Compound & Symmetry & System & Method & Remark & Result \\
\hline
monoclinic HfO$_{2}$ & P2$_{1}$/c, No. 14 & interstitial nickel, charge +3, spin 1/2, about C1 symmetry, nucleus: O with 1 Ni at 1.83 Å and 3 Hf at 2.18 to 2.28 Å, 1.83 Å from the atom with the most spin & HSE06 hybrid DFT & - & smallest-magnitude principal value of the ¹⁷O hyperfine tensor 2.92 MHz; intermediate-magnitude principal value of the ¹⁷O hyperfine tensor -7.31 MHz; principal component of A(¹⁷O) with the largest absolute value -9.43 MHz; core correction A$_{1c}$ to the ¹⁷O Fermi-contact hyperfine coupling -3.93 MHz \\
InGaZnO$_{4}$ & P2/m, No. 10 & nitrogen–vacancy complex (N$_{\mathrm{O}}$–V$_{\mathrm{Zn}}$), S = 1/2 center in charge state -2 on the O site (2 Ga + 2 Zn, d$_{avg}$ = 2.03 Å), symmetry close to Cs, host with ordered rows of Ga and Zn & DD-PBE0 on HSE06 geometries & - & total gallium spin population -0.01 electrons; total indium spin population 0.00 electrons; total nitrogen spin population 0.91 electrons; total oxygen spin population 0.10 electrons; total zinc spin population 0.00 electrons \\
α-cristobalite SiO$_{2}$(101) surface with 4.9 single silanol groups per nm² & - & F atom (bonded to Si of the surface) of reacted PF5 (split into F4HOP (with OH from the slab, with no bond to the surface) and F (on Si)), adsorbed at an areal density of 0.61/nm² & HSE06 ΔSCF on r2SCAN+rVV10 geometries & its lab check passed, but had no case like this; other products may be lower & BE(F 1s) relative to E$_{vac}$ of the surface prior to adsorption (single-line experimental calibration) 692.41 eV \\
Ru(0001) slab with H adatoms in threefold fcc sites at full monolayer coverage & - & N atom (bonded to H, 2 C and Zr) of intact adsorbed Zr(NMe2)4, adsorbed at an areal density of 0.99/nm² & RPBE ΔSCF on r2SCAN+rVV10 geometries & not checked against measurements; partly dissociated, with a bond stretched by over 18%; a bond of the surface opens & N 1s binding energy shift relative to N bonded to 2 C and Zr in gas-phase Zr(NMe2)4, with the work function of the adsorbate-free surface added 1.26 eV \\